Q: What does rev-vdW-DF2 give for TeSe2 [No. 164]?
A: The energy difference ΔE with respect to the P41212 phase is -144.4 meV/atom.